Calculated properties

formula; symmetry; system; method; result
tetragonal PtPdSi (platinum palladium silicide); I-4m2; (100) surface plane, d_slab = 12.1 Å; LDA; DOS near E_F (about ±0.2 eV) 0.320 states/eV per atom
Ga3BAs4; P-43m; neutral H interstitial, 32-atom cell; r²SCAN; "total magnetic moment per cell 1 μB; highest spin moment of any atom 0.260 μB"